First-principles data

When an O atom (bonded to 1 In and 2 Zn; to 2 In and 1 Zn without the defect; 2.63 Å from the defect) at an O vacancy holding one H (charge +1; as H on metal; the missing O was bonded to 1 In, 1 Ga and 1 Zn; nearest metals In at 2.1 Å, Zn at 2.4 Å, Ga at 3.3 Å, In at 3.5 Å and Zn at 3.7 Å) in low-density amorphous InGaZnO₄ (5.24 g/cm³) is calculated with r²SCAN (remark: such values missed their lab check; a learned potential made the glass; includes a lasting rearrangement of the glass; the sign means little, as η is near 1), the quadrupole coupling C_Q of ¹⁷O is 4.19 MHz and the field-gradient asymmetry η is 0.99.
We ran r²SCAN on F on O's site in amorphous In-Zn oxide (In:Zn = 1:3) (charge +1, as a fluoride ion, with F bonded to Zn at 2.08 Å, Zn at 2.18 Å, Zn at 2.20 Å, Zn at 2.36 Å) (remark: a learned potential made the glass) and found that its highest harmonic wavenumber of the defect's atoms, with the host held is 292 cm-1 and its Bader charge of that F is -0.80 e.
When interstitial nitrogen at the coincidence-lattice interface between Si-terminated CoSi₂(111) and Si-terminated 3C-SiC(111) (minimum-energy site, areal solute density 1/1.10 nm⁻², commensurate 9:13 surface cells, θ = 13.9°, ε(SiC) = 1.5%, 1.5%) is calculated with r²SCAN (remark: an idealized interface, with no sites tried inside the SiC), the shortest N-Si distance from the solute is 1.77 Å, the shortest N-Co distance from the solute is 2.03 Å, the Bader charge of the N solute is -2.16 e and the Voronoi volume of the N solute is 9.1 Å³.
When the reaction Ga* + 3 F* + HCOOH(g) → Ga vacancy + GaF2(HCOO)(g) + HF(g) at a top Ga atom (originally bonded to 3 F and 2 O) on surface-fluorinated β-Ga₂O₃(010), 11.6 F nm⁻² (simulation cell with a 1.37 nm² cross-section parallel to the surface) is calculated with r²SCAN+rVV10 (remark: this method missed its lab check on which materials etch; the surface is metastable, as it has a lower form), the overall reaction energy per atom removed is 4.50 eV.
When the CH₃NH₂/Ni(111) adsorption system is calculated with detailed balance with unit sticking on rev-vdW-DF2 (remark: this method missed its lab check on binding energies), the log10 of the desorption rate constant in s⁻¹ (200 °C) is 5.3, the log10 of the desorption rate constant in s⁻¹ (300 °C) is 7.2 and the log10 of the desorption rate constant in s⁻¹ (400 °C) is 8.5.
When the aqueous cleavage of the Si-Si bond of Si(OSiH3)(SiH3)(OH)-SiH3 (a cluster model of silicon with oxygen) by F⁻ (with 3 extra explicit water molecules and 1 M etchant, via an associative route) is calculated with B3LYP-D4/C-PCM (remark: this method missed its lab check), the Gibbs energy rise at 25 °C (between the two points that set ωB97M-V's barrier) is 53.3 kJ/mol.
We ran harmonic transition-state theory on r²SCAN+rVV10//rev-vdW-DF2 on the reaction Rh(CO)3* → Rh(CO)2* + CO* on Rh(111) (remark: the same calculation in rev-vdW-DF2 missed its lab check on barriers; the slab's lower magnetic state isn't used) and found that its log10 of the forward rate constant in s⁻¹ (200 °C) is 10.0, its log10 of the forward rate constant in s⁻¹ (300 °C) is 10.6, its log10 of the forward rate constant in s⁻¹ (400 °C) is 11.0 and its log10 of the backward rate constant in s⁻¹ (300 °C, per site at unit coverages) is 8.8.
We ran ωB97M-V//ωB97X-D3(BJ) on loss of PH₃ from gas-phase Mo(CO)(PH₃)⁺ to form Mo(CO)⁺ (remark: not checked against measurements) and found that its dissociation energy at 0 K is 1.54 eV.
When the etch step *AlF2 + HF(g) → *AlF2-F + H (on 1 O) (HF splitting its H-F bond; once the site has reacted with 2 HF) on clean α-Al₂O₃(0001) surface (simulation cell with a 1.37 nm² cross-section parallel to the surface) is calculated with HSE06-D3(BJ)//r²SCAN+rVV10 (remark: not checked against measurements), the reaction energy (from the separated reactants to the product) is -3.27 eV.
We ran r²SCAN on a H–Ti defect pair (Hᵢ–Ti_Hf) in m-HfO₂ (net charge +1 e) (remark: such values missed their lab check) and found that its initial-state O 1s binding-energy shift from the perfect crystal (one atom 5.2 Å from the defect's centre) is 0.36 eV.
We ran PBEsol on HSE06 geometries on a Zn monovacancy (VZn) in wurtzite ZnO in P6₃mc (q = +1, S = 3/2, approximately C_3v symmetry) and found that its net spin on all the O atoms is 2.60 electrons and its net spin on all the Zn atoms is 0.40 electrons.
We ran rev-vdW-DF2//r²SCAN+rVV10 on the etch step (*O)Si(OH)3 + H2O(g) → *OH + Si(OH)4(g) (H2O breaking the last Si-O back bond; once the site has reacted with 1 H2O) on amorphous SiO₂ surface with 4.1 OH nm⁻² (starting geometry around one Si atom: Si-O bonds of 1.61, 1.62, 1.63 and 1.64 Å, in a cell of 1.45 nm²) (remark: not checked against measurements; one patch of a glass that a learned potential made; one site of one small amorphous model; the surface is metastable, as it has a lower form) and found that its adsorption energy before reaction (negative if bound) is -0.74 eV, its reaction energy (from the separated reactants to the separated products) is 0.75 eV, its reaction energy (from the separated reactants to the separated products, at the best site found) is 0.61 eV, its reaction energy (from the separated reactants to the adsorbed products, before desorption) is -0.46 eV and its desorption energy of the gaseous product is 1.21 eV.
When a Zn atom (bonded to 4 O; to 5 O without the defect; 3.79 Å from the defect) at an O vacancy holding one H (charge -1; as H on metal; the missing O was bonded to 2 In and 1 Zn; nearest metals Zn at 1.8 Å, In at 2.1 Å, In at 2.3 Å, In at 3.3 Å and In at 3.4 Å) in amorphous In-Ga-Zn oxide (In:Ga:Zn = 2:1:3) is calculated with r²SCAN (remark: such values missed their lab check; a learned potential made the glass; metals trap two of the electrons, and in HSE06 such forms are almost never as stable as charge +1; includes a lasting rearrangement of the glass), the quadrupole coupling C_Q of ⁶⁷Zn is -24.3 MHz and the field-gradient asymmetry η is 0.26.
We ran LAK on r²SCAN geometries on SiGe (F-43m) with Al on 3.7% of the Si sites (8.7×10²⁰ cm⁻³) (ordered alloy, periodic array of neutral dopants, at the undoped r2SCAN lattice, no spin-orbit coupling) (remark: not checked against measurements) and found that its energy of the conduction valley at L relative to the band edge (undoped host) is 0.451 eV and its change on doping in the energy of the conduction valley at L relative to the band edge is 0.010 eV.
When one Cd atom on free-standing monolayer h-BN with a four-atom hole (one N and its three neighbours) whose 6 rim atoms each carry one H (at the transition state for passing through) is calculated with r²SCAN+rVV10, the distance from the sheet's mid-plane is 0.08 Å, the Bader charge of Cd is 0.10 e, the Hirshfeld moment of Cd is 0.00 μB, the net spin moment is 0 μB, the shortest Cd-H distance is 2.19 Å and the shortest Cd-N distance is 2.63 Å.
When thermal ALD of CoAl on Al/Co-terminated CoAl(110) from Co(iPr-amd)2, then AlH(CH3)2 (doses: 10 Pa for 2 s then 100 Pa for 10 s, with 5 s purges, iPr-amd: N,N'-diisopropylacetamidinate) is calculated with a mean-field microkinetic model on RPBE//rev-vdW-DF2 (worse than guessing on published processes) (remark: this model missed its lab check; the precursor already loosens a ligand as it lands; the model has no sink for the precursor's carbon, so any that stays limits growth; the precursor may be bound too weakly, as this method favours another spin; the cycles deposit an excess of the co-reactant's metal, with solid C favoured; the co-reactant alone keeps depositing its own metal), the net Al growth per cycle (400 °C) is 40 atoms/nm² and the net Co growth per cycle (400 °C) is 0.00 atoms/nm².
We ran HSE06-D3(BJ)//r²SCAN+rVV10 on the etch step (*Ge)2(*GeF)SiF + HF(g) → (*Ge)(*GeF)SiF2 + *GeH (HF breaking the Si-Ge back bond; Ge in place of three of the site's Si neighbours) on (2×1)-reconstructed Si(100) surface with each dimer atom capped by a single F (computational cell spanning 1.18 nm² in the surface plane) (remark: not checked against measurements) and found that its adsorption energy before reaction (negative if bound) is -0.31 eV and its reaction energy (from the separated reactants to the product) is -0.47 eV.
When O substituting for V in an off-center position in VSi₂ in P6₂22 is calculated with PBEsol + defect scattering theory (remark: not checked against measurements; only the initial slope, as a whole at.% may add far less), the residual resistivity in the dilute limit (averaged over directions) is 71.6 μΩ cm per at.%.
We ran LAK on r²SCAN geometries on an In atom (bonded to 5 O; 3.78 Å from the defect) at an O vacancy (charge +2; the missing O was bonded to 3 In; nearest metals In at 2.1 Å, In at 2.2 Å, In at 2.6 Å, In at 2.7 Å and Zn at 3.6 Å) in amorphous In-Ga-Zn-O (In:Ga:Zn = 3:1:2) (remark: such values missed their lab check, which had only other elements; a learned potential made the glass; the sign means little, as η is near 1) and found that its quadrupole coupling C_Q of ¹¹⁵In is -82 MHz.
We ran GGA-PBEsol on W_4 cluster adsorbed on Ir(111) (lowest-energy structure found, unreacted with the surface) (remark: the same calculation in r2SCAN+rVV10 missed its lab check) and found that its binding energy per atom against isolated adatoms (positive if bound) is 0.31 eV, its energy to detach one atom as an isolated adatom is 0.33 eV, its energy per atom relative to the bulk metal is 1.42 eV, its binding energy per atom against free atoms (positive if bound) is 7.72 eV and its energy to split into adsorbed clusters of 2 and 2 atoms is 1.74 eV.
We ran r²SCAN+rVV10 on the etch step *NiF + *F → NiF2(g) (the Ni is an adatom, and takes F from the terrace) on NiAl(110) with 9.7 F per nm² on its terrace (0.92 nm² cell) (remark: other bonds change too; the open-shell product is less sure) and found that its zero-point correction to the reaction energy (to the separated products) is -0.02 eV.
When near-surface F diffusion into the Si-terminated CoSi₂(111) slab (starting at the energetically preferred surface site and ending at the preferred site in the first 2.58 Å below the surface, 2.0 F atoms/nm²) is calculated with BEEF-vdW on rescaled rev-vdW-DF2 geometries (remark: not checked against measurements; the thin clean slab is slightly more stable with its upper planes slid; the saddle leads to a state with a displaced host atom), the overall barrier (without zero-point energy) is 4.55 eV.
We ran HISS on a vacancy of C next to a vacancy of Si in 4H-SiC in P63mc (on the hexagonal site of Si and the quasi-cubic site of C, net spin 2 μB at charge 0 and 1 μB at charge -1, in a metastable form at charge -1) (remark: the spin is unsure; such values missed their lab check) and found that its emission width at 0 K (electron capture at charge 0) is 0.44 eV and its emission width at 0 K (hole capture at charge -1) is 0.38 eV.
When the gas-phase dissociation OSiMe3⁻ → SiMe3 + O⁻ (parent molecule: trimethylsiloxyl radical) is calculated with ωB97M-V//ωB97X-D3(BJ) (remark: not checked against measurements), the dissociation energy at 0 K is 6.49 eV.
When the gas-phase dissociative ionization e⁻ + Ge(vinyl) → Ge + C2H3⁺ + 2 e⁻ is calculated with B2GP-PLYP-D3(BJ)//ωB97X-D3(BJ) (remark: not checked against measurements; an atom's spin-orbit lowering may be too small), the thermochemical threshold energy at 0 K is 11.63 eV.
When the band of the Si-C stretch of CH3 bonded to Si (mixed with the rock of CH3 bonded to Si; bend of NH bonded to two Si; one mode per cell) at the reacting site after the step N-H* + SiMe3Cl → N-SiMe3* + HCl on β-Si3N4(0001) with 6.0 NH2 and 6.0 NH per nm² (1.5 nm² cell) is calculated with rev-vdW-DF2 (remark: not checked against measurements; the product may have lower forms; less sure, as it couples to atoms that were held), the infrared intensity (per cell, field normal to the surface) is 5.1 km/mol.
We ran DD-r²SCAN on Ti on a lattice site (TiC) in diamond (C) (energetically preferred configuration in each charge state) and found that its transition level above valence band (0/-1) is 4.30 eV, its pressure coefficient of the transition level's height above the valence band (0/-1) is 8 meV/GPa and its pressure coefficient of the transition level's depth below the conduction band (0/-1) is -3 meV/GPa.
We ran r²SCAN+rVV10 on 6.25 cat.% Y + 3.12 cat.% Ti co-doped tetragonal ZrO₂ (P42/nmc) with compensating O vacancies on 1.56% of O sites (no applied stress, one SQS realization with cell contents Zr₂₉Y₂TiO₆₃) and found that its mean Bader charge of Y is 2.27 e, its mean Bader charge of Zr is 2.69 e, its mean Bader charge of Ti is 2.32 e and its mean Bader charge of O is -1.35 e.
When dissociative electron attachment to gas-phase ZrO producing Zr⁻ and O is calculated with B2GP-PLYP-D3(BJ)//ωB97X-D3(BJ) (remark: not checked against measurements; a ground state's spin is unsure; an atom's spin-orbit lowering may be too small), the thermochemical threshold energy at 0 K is 7.65 eV.
When a surface Mo atom (bonded to 10 Mo, and to Cl of the adsorbate; level with the adsorbate-free surface's top heavy atom; one of 6 alike) beside intact adsorbed MoCl5 on bare Mo(110) (coverage 0.89 per nm²) is calculated with r²SCAN+rVV10 (remark: may be in another magnetic state; at best metastable, as a reacted form is lower), the shortest bond length Mo-Mo is 2.66 Å, the longest bond length Mo-Mo is 3.17 Å and the bond length Mo-Cl (to the adsorbate) is 2.68 Å.
We ran transition-state theory with Eckart tunneling on PBE0-D3(BJ)//ωB97X-D3(BJ) on the homogeneous gas reaction in which GeCl₄ and AlI₃ swap ligands to yield GeCl₃I and AlClI₂ (remark: not checked against measurements) and found that its log10 of the rate constant in cm³ molecule⁻¹ s⁻¹ (100 °C, high-pressure limit) is -18.9, its log10 of the rate constant in cm³ molecule⁻¹ s⁻¹ (200 °C, high-pressure limit) is -18.1, its log10 of the rate constant in cm³ molecule⁻¹ s⁻¹ (300 °C, high-pressure limit) is -17.6 and its log10 of the rate constant in cm³ molecule⁻¹ s⁻¹ (400 °C, high-pressure limit) is -17.2.
When V_O in amorphous In-Ga-Zn-O (In:Ga:Zn = 5:1:6 at. ratio) (162-atom supercell, sample 2, E_F at the CBM, referenced to ½O₂) is calculated with HSE (remark: a learned potential made the glass; not checked against measurements), the formation energy at the most stable site (charge 0) is 2.18 eV.